Simulation summary

compound & space group & method & calculated least direct gap [eV] \\
\hline
tolovkite (IrSbS) & P2₁3 & PBE & 1.53 \\